DFT results

monoclinic Ti2N2IBr (space group P2/c) / r²SCAN+rVV10 / volume 19.8 Å³/atom